Calculated properties

| compound | space group | case | functional | remark | result | experiment |
|---|---|---|---|---|---|---|
| Cr2Al | P-3m1 | 120° magnetic spiral | WC | doubtful: it includes the strain energy of another functional's geometry | energy relative to the ferromagnetically initialized state 0.019 meV per Cr atom | - |
| FeIr6Cu | P4/mmm | uniaxial [110] strain of -2.4% | HSE06 | - | density of states within about 0.2 eV of the Fermi energy 0.642 states/eV per atom; spin polarisation near the Fermi level -20.01 %; largest on-site spin moment 3.606 μ_B | - |
| Rb2Sn2SbBi | P3m1 | - | PBEsol | without LO-TO splitting | ω_max(Γ) 167 1/cm | - |
| La2NiO4 | I4/mmm | - | HSE06 | not the ground state | largest on-site spin moment 1.717 μ_B | La2NiO4 (phase not stated): ordered moment = 1.68 μB (for Ni, neutron diffraction) |